First-principles data

compound	system	method	result
gaseous VCp(OH)	name: (cyclopentadienyl)(hydroxo)vanadium	ωB97M-V//ωB97X-D3(BJ)	ΔE for cation relaxation from the neutral equilibrium structure -0.14 eV
gaseous Mn(SiH3)(CO)4	name: tetracarbonyl(silyl)manganese	ωB97M-V//ωB97X-D3(BJ)	ΔE for cation relaxation from the neutral equilibrium structure to a rearranged structure -1.14 eV; anion relaxation energy (E$_{relaxed}$ − E$_{neutral}$ geometry) -0.29 eV